Simulation summary

Task: estimate the HSE06 hybrid DFT result for the complex formed by an O atom occupying a N lattice site and an interstitial H atom (O(N)–H(i)) in h-BN (at the measured lattice, charge +1, spin 1/2, about Cs symmetry, nucleus: B with 3 N at 1.44 to 1.46 Å, 2.98 Å from the atom with the most spin, mean of 2 alike) (remark: in a test radical the isotropic part was over 25% off the all-electron value).
Answer: isotropic ¹¹B hyperfine coupling a -4.75 MHz and axial ¹¹B hyperfine coupling b (A∥ = a + 2b) 0.89 MHz

Q: What does HSE06 hybrid DFT give for B on Si's site next to interstitial F in 4H-SiC (P63mc) (4H polytype, charge -1, spin 1/2, on the quasi-cubic site of Si, about C1 symmetry, nucleus: B with 1 F at 1.39 Å and 3 C at 1.71 to 1.72 Å, part of the defect, 3.22 Å from the atom with the most spin) (remark: this charge is never the stable one; in a test radical the isotropic part was over 25% off the all-electron value)?
A: The isotropic ¹¹B hyperfine coupling a is 3.10 MHz and the axial ¹¹B hyperfine coupling b (A∥ = a + 2b) is 2.49 MHz.

Q: What does HSE06 hybrid DFT give for the complex formed by a B atom occupying an Al lattice site and a vacancy on the N sublattice (BAl–VN) in AlN (charge 0, spin 1/2, about Cs symmetry, nucleus: B with 3 N at 1.60 to 1.62 Å, part of the defect and with the most spin) (remark: in a test radical the isotropic part was over 25% off the all-electron value)?
A: The isotropic ¹¹B hyperfine coupling a is 204 MHz and the axial ¹¹B hyperfine coupling b (A∥ = a + 2b) is 30.6 MHz.

Task: estimate the HSE06 hybrid DFT result for B on Mg's site next to Ga on Mg's site in MgO (Fm-3m) (charge +1, spin 1/2, about Cs symmetry, nucleus: B with 3 O at 1.53 Å and 3 Mg at 2.53 Å, part of the defect and with the most spin) (remark: this charge is never the stable one; in a test radical the isotropic part was over 25% off the all-electron value).
Answer: isotropic ¹¹B hyperfine coupling a 646 MHz and axial ¹¹B hyperfine coupling b (A∥ = a + 2b) 37.9 MHz

Q: What does r²SCAN on HSE06 geometries give for the complex formed by a B atom occupying a Si lattice site and a Si-on-N antisite defect (BSi–SiN) in β-Si3N4 (P63/m) (charge +1, spin 1/2, on the N site with 3 Si at a mean 1.73 Å, about C1 symmetry, nucleus: B with 3 N at 1.51 to 1.55 Å and 1 Si at 2.17 Å, part of the defect, 2.17 Å from the atom with the most spin) (remark: in a test radical the isotropic part was over 25% off the all-electron value)?
A: The isotropic ¹¹B hyperfine coupling a is 2.30 MHz and the axial ¹¹B hyperfine coupling b (A∥ = a + 2b) is 10.5 MHz.

Q: What does r²SCAN on HSE06 geometries give for the complex formed by a B atom occupying a Si lattice site and a vacancy on the O sublattice (BSi–VO) in hafnon (HfSiO4) (charge 0, spin 1/2, about Cs symmetry, nucleus: B with 3 O at 1.39 Å, part of the defect, 4.13 Å from the atom with the most spin) (remark: in a test radical the isotropic part was over 25% off the all-electron value)?
A: The isotropic ¹¹B hyperfine coupling a is -0.51 MHz and the axial ¹¹B hyperfine coupling b (A∥ = a + 2b) is 1.18 MHz.

Task: estimate the r²SCAN on HSE06 geometries result for B on Si's site next to Se on Si's site in diamond cubic Si (Fd-3m) (charge 0, spin 1/2, about Cs symmetry, nucleus: B with 3 Si at 2.07 Å and 1 Se at 2.38 Å, part of the defect, 4.1 Å from the atom with the most spin) (remark: probably depends on the cell's size; in a test radical the isotropic part was over 25% off the all-electron value).
Answer: isotropic ¹¹B hyperfine coupling a 18.7 MHz and axial ¹¹B hyperfine coupling b (A∥ = a + 2b) 5.45 MHz

Q: What does DD-PBE0 on HSE06 geometries give for the complex formed by substitutional B and substitutional Sn (BC–SnC) in cubic diamond (C) (charge 0, spin 1/2, about C3v symmetry, nucleus: B with 3 C at 1.54 Å and 1 Sn at 1.94 Å, part of the defect and with the most spin)?
A: The isotropic ¹¹B hyperfine coupling a is 76.2 MHz, the axial ¹¹B hyperfine coupling b (A∥ = a + 2b) is 30.0 MHz, the quadrupole coupling eQVzz/h of ¹¹B is 2.05 MHz and the net spin on the atom (in its Voronoi cell) is 0.354 electrons.